According to PBEsol ΔSCF on r2SCAN+rVV10 geometries, a surface Ni atom (bonded to 4 Si, and to F of the adsorbate; 0.2 Å above the adsorbate-free surface's top heavy atom) beside reacted MoF6 (split into F4Mo (on Ni and Si) and 2 × F (on Si)) on bare NiSi(010), in the setting Pnma, whose b is the shortest axis (coverage 0.89 per nm²) (remark: its lab check passed, but had no case like this; the thin slab distorts; the surface is metastable, as it has a lower form; other products may be lower) has a Ni 2p3/2 chemical shift referenced to the substrate's own Ni 2p3/2 line of -0.60 eV.